DFT results

[PET-OMat-S (machine-learned potential)] Zn3Y2Mn (space group P4/mmm, tetragonal): volume = 19.9 Å³/atom
[HSE] WRu (space group Pmma, orthorhombic): D(E) averaged from about 0.2 eV below to about 0.2 eV above EF = 0.754 states/eV per atom, Fermi-surface average of vF = 4.609 10⁵ m/s
[GGA-PBEsol] TaP (space group I41md): volume = 15.5 Å³/atom
[GGA-PBEsol] Ca2SnF8 (space group C2/m, monoclinic): minimum optical phonon frequency ω_min at the Γ point (imaginary modes negative) = 102.0 cm⁻¹, orientationally averaged electronic relative permittivity εr,∞ = 2.299, directionally averaged long-wavelength refractive index = 1.516